Simulation summary

Compound & Space group & System & observed & Theory & Remark & Result \\
\hline
Co₂Ag₃Cu₁₁ & P3m1, #156 & - & - & EAM (force field) & - & average volume per atom 13.0 Å³ per atom \\
Sr₂IrO₂S₂ & Imm2, #44 & - & - & r²SCAN & - & DOS within ~0.2 eV of EF 0.262 states/eV per atom; spin polarisation of the electronic states near the Fermi level -66.68 %; maximum site-projected spin moment 0.569 μ_B \\
RhPt & R3̄m, #166 & -4.5% (101̄0) biaxial strain & - & SevenNet-l3i5 (machine-learned potential) & - & E_strain 75.55 meV atom⁻¹; average in-plane normal stress (+ tensile, − compressive) -18.35 GPa \\
Sr₂TiTaO₆ & P4/mmm, #123 & - & - & PET-OMat-S (machine-learned potential) & - & average volume per atom 13.0 Å³ per atom \\
ZrMo₃Te₈ & Pm, #6 & ε = +2.4% along [001], all other strain components zero & - & rVV10 & - & DOS within ~0.4 eV of EF 0.551 states/eV per atom; E_strain 2.209 meV atom⁻¹; uniaxial stress (+ tensile, − compressive) 0.967 GPa \\
GaAl4 & I4/mmm & - & - & MACE-MPA-0 (machine-learned potential) & without LO-TO splitting & highest optical phonon frequency at Γ 264 cm⁻¹ \\
MnB2 & P6/mmm & on the lattice of TiB2 & unstrained MnB2 (P6/mmm): ordered moment = 2.6 μB (for Mn, 77 K) & WC & - & DOS within ~0.2 eV of EF 0.546 states/eV per atom; mean Fermi velocity ⟨vF⟩ 3.295 10⁵ m/s; spin polarisation of the electronic states near the Fermi level 10.76 %; maximum site-projected spin moment 2.221 μ_B \\
Al2PAs & P3m1 & - & - & PBE0 & - & theoretical energy gap 3.14 eV \\